Computed values

Cs2NaCmAt6 (Fm-3m, no. 225)
functional: r2SCAN+rVV10
volume: 49.1 A^3/atom

Pd2PtSb (P4/mmm)
functional: DFT (r2SCAN)
imaginary dielectric function ε_2 (interband only) at 3 eV: 14
imaginary dielectric function ε_2 (interband only) at 5 eV: 8.1

CsAgC2 (P4_2/mmc, no. 131)
functional: DFT (r2SCAN)
effective mass of conduction electrons within the a–b plane: 0.49 m_0
conduction-band effective mass along c: 0.43 m_0

HfNb2Si (Cmcm)
functional: DFT (r2SCAN)
reflectivity for light of wavelength 450 nm: 48 %
reflectivity for light of wavelength 550 nm: 55 %
reflectivity for light of wavelength 633 nm: 55 %
reflectivity for light of wavelength 650 nm: 55 %

Na2TlInSe4 (I-4)
functional: r2SCAN+rVV10 shifted to the HSE06 gap
long-wavelength refractive index: 2.39
optical permittivity ε_opt: 5.72
real part of the complex refractive index at 589 nm: 2.74
long-wavelength refractive-index anisotropy: 0.093
birefringence at 589 nm: 0.044
photon energy hν at the 1 per micron onset of direct absorption: 1.94 eV

CaLa2MgNi (P4/mmm, no. 123)
functional: DFT (r2SCAN)
reflectivity for light of wavelength 450 nm: 48 %
reflectivity for light of wavelength 550 nm: 59 %
reflectivity for light of wavelength 633 nm: 59 %
reflectivity for light of wavelength 650 nm: 58 %

C20H26N4 (P-1, no. 2)
functional: r2SCAN+rVV10
stiffness matrix element C44: 7.0 GPa
stiffness matrix element C55: 10.5 GPa
stiffness matrix element C66: 5.0 GPa
stiffness matrix element C14: -1.6 GPa
stiffness matrix element C15: -4.7 GPa
stiffness matrix element C16: 4.1 GPa

Mn5Co6Al (Cmmm, no. 65)
functional: DFT (r2SCAN)
fractional change in magnetic moment per fractional change in volume: 0.30
bulk modulus of elasticity: 203 GPa

K3AgCr2O8 (P-3m1, no. 164)
functional: DFT (r2SCAN)
m_h* (ab plane): 12 m_0

Sr2CuTaO6 (C2/m, no. 12)
functional: hybrid DFT (HSE06)
calculated direct band gap: 1.63 eV
calculated SOC-corrected band gap: 1.64 eV
calculated smallest direct gap including spin–orbit coupling (SOC): 1.64 eV

CuMnWO6 (P42nm)
functional: r2SCAN+U
formation energy relative to the convex hull: 62 meV/atom
theoretical density: 7.12 g cm⁻³

LiBiP2O7 (P21)
functional: DFT (r2SCAN)
volume: 13.3 A^3/atom

Cl (Cmce)
functional: r2SCAN+rVV10 shifted to the HSE06 gap
long-wavelength refractive index: 1.93
optical permittivity ε_opt: 3.72
real part of the complex refractive index at 589 nm: 2.00
long-wavelength refractive-index anisotropy: 0.713
birefringence at 589 nm: 0.827
Abbe number: 16

Mg4AuBi (Pmc2_1, no. 26)
functional: DFT (r2SCAN)
density of states at the Fermi level: 0.23 per eV per atom

Pr2Co6Al19 (C2/m, no. 12)
functional: DFT (r2SCAN)
5d-projected electron count per Pr site in the occupied bands: 2.7
occupied Pr 5d band center relative to the Fermi level: -2.63 eV
3d-projected electron count per Co site in the occupied bands: 8.1
occupied Co 3d band center relative to the Fermi level: -2.03 eV
3p-projected electron count per Al site in the occupied bands: 2.1
occupied Al 3p band center relative to the Fermi level: -3.87 eV

KRuIrO6 (P312, no. 149)
functional: hybrid DFT (HSE06)
calculated direct band gap: 1.37 eV